Computed values

1. ordered Cd0.8Zn0.2Te [R3m, rhombohedral], Sm_Cd, crystallographic site 3a located at 0, 0, 0: HSE06 (remark: 4f levels left out) charge-state transition level (1+/0) referenced to the VBM 1.56 eV, charge-state transition level (1+/0) under the CBM 0.01 eV
2. (1 0 0) Nb2FeB2 surface [P4/mbm, tetragonal], terminated by half a plane of Fe over B: r²SCAN surface formation energy 3.32 J/m^2
3. Tm6CoBi2 [P-62m], (10-10) surface, ending in Tm over Bi: r2SCAN+rVV10 direction-averaged surface stress (tensile positive) 0.3 N/m
4. (0 0 1) Ir3Ge surface [I4/mcm, tetragonal], terminated by IrGe over 2 Ir and, on the other side, terminated by 2 Ir over IrGe: r²SCAN γ_avg 2.39 J/m^2, mean tensile surface stress averaged over in-plane directions 3.3 N/m